Computed values

Within r²SCAN, Sr$_{4}$MnPdO$_{6}$ (C2/m, no. 12) (remark: doubtful: the cell and its end members may not have kept one structure) is found to have an energy of mixing ΔE$_{mix}$ (reference states: Sr$_{2}$MnO$_{3}$ and Sr$_{2}$PdO$_{3}$, both in space group Immm) of -12.77 meV/atom.